Simulation summary

| crystal | symmetry | system | theory | remark | result |
|---|---|---|---|---|---|
| monoclinic ZrO2 | P21/c | substitutional Ti impurity at the Zr site paired with a substitutional Si impurity at the Zr site (TiZr–SiZr), charge 0, atom: O with 1 Si at 1.66 Å, 1 Zr at 2.20 Å and 1 Ti at 2.25 Å, 1.7 Å from the defect | r2SCAN ΔSCF | such values missed their lab check | O 1s XPS chemical shift vs. the equivalent site in the defect-free crystal 0.77 eV; O 1s binding energy minus its site-averaged value in the defect-free lattice 0.55 eV; initial-state O 1s binding-energy shift with respect to the corresponding site in the pristine crystal 0.50 eV; ΔE_B(O 1s) due to final-state effects (vs. the same site in the pristine host) 0.27 eV |
| fluorine-terminated silicon (100) in the 2×1 reconstruction (one F at each end of every dimer) | - | one impact of a neutral 50 eV Ar atom, incident at 55° from the normal, on a line that passes 1.84 Å from F 1.5 Å above the top and 1.23 Å from F 1.5 Å above the top, slab at 0 K | PBEsol on r2SCAN geometries | not checked against measurements; one trajectory, not a mean | net impact-induced energy change after slab relaxation, counting departed species at rest and taking the unimpacted slab plus free projectile as zero 9.24 eV |
| wurtzite AlN | P63mc | Be on Al's site next to C on N's site, charge +1, spin 1/2, about Cs symmetry, nucleus: C with 1 N at 1.53 Å, 1 Be at 1.85 Å and 3 Al at 1.94 to 2.23 Å, part of the defect and with the most spin | DD-PBE0 on HSE06 geometries | this charge is never the stable one | ¹³C Fermi contact term a 38.3 MHz; b(¹³C) (where A∥ = a + 2b) 52.5 MHz; Voronoi spin population of the atom 0.561 electrons |
| amorphous gallium-zinc oxide (1:5 Ga:Zn) | - | Ga atom (neighbours O at 1.82, 1.84 and 1.85 Å; H at 1.64 Å; nearest metal Zn at 2.89 Å; 1.64 Å from the defect) at an O vacancy holding one H (charge +1; as H on metal; the missing O was bonded to 1 Ga and 3 Zn; nearest metals Ga at 1.7 Å, Zn at 2.0 Å, Zn at 2.3 Å, Zn at 2.4 Å and Zn at 3.4 Å) | r2SCAN ΔSCF | not checked against measurements; a learned potential made the glass; without the cell's charged background, about 0.2 eV higher per unit of positive charge | Ga 2p core-level shift (CLS) from the mean Ga binding energy in the pristine film 0.16 eV |
| HfO2 | - | primary O recoil, monoclinic baddeleyite lattice (a < b < c, β = 99°), single 24.8 eV recoil of an atom with 3-fold Hf coordination, simulation box of 192 atoms at 0 K, initial velocity roughly 3° from [001] and 69° from the vector to a bonded neighbor, along a line passing 1.0 Å from the O atom 2.6 Å in front | r2SCAN molecular dynamics | may be off, as a trajectory didn't conserve energy well | recoil atom kinetic energy after 28 fs 8.53 eV; recoil atom kinetic energy after 42.11 fs 4.37 eV; recoil atom kinetic energy after 63.14 fs 0.63 eV; recoil atom kinetic energy after 95 fs 0.03 eV; recoil atom kinetic energy after 141.18 fs 0.95 eV; recoil atom kinetic energy after 210.24 fs 0.14 eV |
| amorphous indium-zinc oxide (1:3 In:Zn) | - | O atom (bonded to 1 In and 3 Zn; 3.88 Å from the defect) at interstitial H (charge +1; as a hydroxyl; nearest metals Zn at 2.3 Å, In at 2.5 Å, In at 2.5 Å, In at 2.7 Å and In at 2.8 Å) | LAK on r2SCAN geometries | such values missed their lab check; a learned potential made the glass; the sign means little, as η is near 1 | ¹⁷O C_Q -2.04 MHz |
| bare cubic TaN(100), distorted | - | surface Ta atom (bonded to 5 N, and to N of the adsorbate; 0.6 Å below the adsorbate-free surface's top heavy atom) beside intact adsorbed HNMe2, coverage 0.65 per nm² | r2SCAN ΔSCF on r2SCAN+rVV10 geometries | its lab check passed, but had no case like this; the thin slab distorts; the surface is metastable, as it has a lower form; the slab is probably too thin, so it may be 0.4 eV off | ΔE_B(Ta 4f7/2) relative to the substrate line -0.11 eV; Ta 4f7/2 core-level shift excluding final-state screening, relative to the same line of the substrate -0.21 eV; final-state contribution to the Ta 4f7/2 core-level shift relative to the substrate peak 0.10 eV |
| bromellite (BeO) | - | B at an interstitial site (B_i), charge state +3, free-carrier scattering neglected, defect concentration 1 × 10²⁰ cm⁻³, directionally averaged | HSE06 (partly with r2SCAN force constants) + T-matrix and Boltzmann transport | the same calculation in r2SCAN missed its lab check on dopants that give free carriers; the defect's scattering is probably a little low | κ_ph at T = 200 K 247 W/m-K; κ_ph at T = 400 K 124 W/m-K; κ_ph at T = 600 K 90.5 W/m-K |
| F/GaAs(110) with 5.9 F atoms nm⁻² adsorbed on the originally clean surface | - | removal of one surface atom as GaF3(g), A = 1.35 nm² per surface cell | r2SCAN+rVV10 | not checked against measurements; a rebuilt layer, which a real surface needn't reach; an upper bound | lowest removal energy found among the sites, with any ligands supplied by the surface 4.71 eV |
| amorphous In-Ga-Zn oxide (In:Ga:Zn = 1:4:1) | - | Ga atom (bonded to 4 O; 2.64 Å from the defect) at an O vacancy (charge +2; the missing O was bonded to 1 In and 2 Ga; nearest metals Ga at 2.1 Å, In at 2.1 Å, Ga at 2.6 Å, Ga at 3.0 Å and In at 3.5 Å) | HSE06 on r2SCAN geometries | such values missed their lab check; a learned potential made the glass | NQCC C_Q for Ga-71 27.8 MHz |
| hexagonal GaN | - | substitutional Zn impurity at the Ga site paired with a substitutional Be impurity at the Ga site (ZnGa–BeGa), charge -1, spin 1/2, about C1 symmetry, nucleus: Ga with 4 N at 1.94 to 1.97 Å, 3.45 Å from the atom with the most spin | r2SCAN on HSE06 geometries | - | e²qQ/h for ⁶⁹Ga -9.77 MHz; Voronoi spin population of the atom -0.002 electrons |
| TiSi2 | Fddd | Ir diffusion by exchange with a vacancy, replacing titanium, with a titanium-site vacancy as its partner, axes labelled in order of increasing length a, b, c | optB86b-vdW on r2SCAN geometries | the same calculation in r2SCAN missed its lab check; an upper bound | activation energy of diffusion at a fixed vacancy concentration 3.49 eV |
| regular Al–O bond near the Al2O3/As-terminated In0.5Ga0.5As(001) interface | - | 1.0 Å into the amorphous Al2O3 from interface 1, the upper As-terminated (001) face of In0.5Ga0.5As against Al2O3, total charge 0, reaction: Al-O + HCl → Al-Cl + H-O | HISS + transition-state theory with a kT/h prefactor | one path at one site in one model; the bonds that change differ from those named; an end point may not be fully relaxed; more than one step, with one saddle converged; not checked against measurements | log10(k_rev/s⁻¹) with zero-point energy correction at 125 °C -12.4; log10(k_rev/s⁻¹) with zero-point energy correction at 400 °C -1.8 |
| amorphous In-Ga-Zn-O (In:Ga:Zn = 1:3:2) | - | O atom (bonded to 2 Ga and 2 Zn; 3.27 Å from the defect) at an O vacancy with one H 3.9 Å away (charge -1; as H on metal; the missing O was bonded to 2 Ga and 1 Zn; the metals nearest to the vacant site are Zn at 1.2 Å, Ga at 1.8 Å, Ga at 2.2 Å, Zn at 3.1 Å and Zn at 3.6 Å) | HSE06 on r2SCAN geometries | such values missed their lab check; a learned potential made the glass; metals trap two of the electrons, and in HSE06 such forms are almost never as stable as charge +1; includes a lasting rearrangement of the glass | ¹⁷O C_Q 2.40 MHz |
| silanol-terminated SiO2 (α-cristobalite, (101) face) with 4.9 single ≡Si–OH sites per nm² | - | W atom (in F4H3N2W; bonded to 4 F and 2 N, and to O of the surface) of the adsorbed product of the step O-WF5* + N2H4 → O-WF4(NHNH2)* + HF (earlier: WF6 binds at O-H and loses F as HF), surface coverage 0.61 nm⁻² | HSE06 ΔSCF on r2SCAN+rVV10 geometries | its lab check passed, but had no case like this; its calibration, in a metal, may not carry over; the product may have lower forms; less sure, as electrons probably drifted into a level that the hole pulls down; functionals disagree widely; less sure for a transition metal in a compound | W 4f7/2 core ionization energy (relative to the vacuum level of the surface with no adsorbate, calibrated using one experimental peak) 42.97 eV |
| Cl-terminated Si0.5Ge0.5(100)-(2×1) (one Cl per dimer atom) | - | C atom (in C2H6Ga; bonded to 3 H and Ga; one of 2 alike) of reacted GaMe3 (split into C2H6ClGa (with Cl from the slab, on Cl) and CH3 (on Ge)), surface coverage 0.82 nm⁻² | HSE06 ΔSCF on r2SCAN+rVV10 geometries | its lab check passed, but had no case like this; one random arrangement of the alloy; other products may be lower | C 1s core ionization energy (relative to the vacuum level of the surface with no adsorbate, calibrated using one experimental peak) 289.12 eV |
| amorphous In-Ga-Zn-O (In:Ga:Zn = 1:1:2) | - | O atom (bonded to 2 Ga and 2 Zn; to 1 Ga and 2 Zn without the defect; 3.82 Å from the defect) at an O vacancy (charge +2; the missing O was bonded to 1 Ga and 2 Zn; nearest metals Zn at 2.4 Å, Zn at 2.5 Å, Ga at 3.0 Å, Zn at 3.1 Å and Ga at 3.3 Å) | r²SCAN | not checked against measurements; a learned potential made the glass; without the cell's charged background, about 0.2 eV higher per unit of positive charge; with the core hole its sign may differ | initial-state chemical shift of the O 1s binding energy from its mean in the defect-free film 0.21 eV; initial-state O 1s core-level binding energy shift relative to the same atom in the defect-free structure 0.55 eV |
| gaseous GeCl2(NEt2) | - | name: dichloro(diethylamido)germanium | G0W0@ωB97X-D3(BJ)//ωB97X-D3(BJ) | not checked against measurements | binding energy of occupied level 25, counted from the highest, with levels of like energy grouped 24.7 eV; binding energy of occupied level 26, counted from the highest, with levels of like energy grouped 25.0 eV; binding energy of occupied level 27, counted from the highest, with levels of like energy grouped 28.3 eV |
| pristine Al(111) | - | Cl atom (bonded to Al of the surface; one of 2 alike) of reacted Cl2 (split into 2 × Cl (on Al)), surface coverage 0.91 nm⁻² | r2SCAN ΔSCF on r2SCAN+rVV10 geometries | its lab check passed, but had no case like this; other products may be lower | Cl 2p3/2 core-level binding energy relative to E_F (calibrated against one experimental peak) 198.04 eV |
| AlCpI2 adsorbed on Al-terminated NiAl(100) | - | - | optB88-vdW//rev-vdW-DF2 | the same calculation in rev-vdW-DF2 missed its lab check on binding energies; an adsorbate's ring lies on the surface, and has nearly left its metal | adsorption free energy in the harmonic approximation at 200 °C and 10 Pa -2.16 eV; adsorption free energy in the harmonic approximation at 300 °C and 10 Pa -1.84 eV; adsorption free energy in the harmonic approximation at 400 °C and 10 Pa -1.52 eV |
| gas-phase reaction Ru(C2H5)Cp(CO)2 + Si(NH2)4 → Ru(C2H5)(NH2)(CO)2 + Si(NH2)3(cyclo[CHCHCHCHCH]) | - | second reactant: a molecular model of an amino group; surface modeled: silicon nitride | transition-state theory with Eckart tunneling on r2SCAN-D4//ωB97X-D3(BJ) | not checked against measurements; in ωB97M-V at 300 °C it's limited by the products' separation, so only an upper bound; another of the model's groups binds in the highest saddle, which may lie too low | log₁₀[k_∞(100 °C)/(cm³ molec⁻¹ s⁻¹)] -40.0; log₁₀[k_∞(200 °C)/(cm³ molec⁻¹ s⁻¹)] -33.1; log₁₀[k_∞(300 °C)/(cm³ molec⁻¹ s⁻¹)] -29.3; log₁₀[k_∞(400 °C)/(cm³ molec⁻¹ s⁻¹)] -27.3 |
| the aqueous cleavage of the Zr-N bond of ZrF3-NHZr(OH)3 (a cluster model of the oxidised surface of a nitride of Zr) by HF with H3O⁺ | - | 3 further explicit waters, etchant at 1 mol/L, its parts already together, a path on which the metal first binds the new group | ωB97M-V/C-PCM//B3LYP-D4 | this method missed its lab check; the change with temperature is unreliable; the metal has fewer neighbors than in many solids, so may react far more easily than its film; the metal may hold too few waters; ωB97M-V's barriers on metals are below measured ones; forms with a further bridge, which can be much lower, were left out | log10 of the pseudo-first-order Eyring rate constant per bond in s⁻¹ at 80 °C and 1 mol/L preassociated etchant 7.3 |
| the aqueous cleavage of the Si-O bond of Si(OSiH3)2(O⁻)-OSiH3 (a cluster model of SiO2 in an alkali) by H3PO4 | - | 3 further explicit waters, etchant at 1 mol/L, associative path | ωB97M-V/SMD//B3LYP-D4 | this method missed its lab check | Gibbs free energy barrier at 25 °C (largest rise from the reactants or any preceding minimum) 53.5 kJ/mol; log₁₀(k_TST/s⁻¹) per bond (25 °C, [etchant] = 1 M) 3.4 |
| single Ne atom on a freestanding 1H-WSe2 monolayer with one Se vacancy in the top surface | - | at the maximum of the minimum-energy path through the sheet | HSE06-D3(BJ) on r2SCAN+rVV10 geometries | bonds of the sheet break open; new bonds form within the sheet | theoretical E_g at Γ (80-atom periodic sheet) 0.67 eV |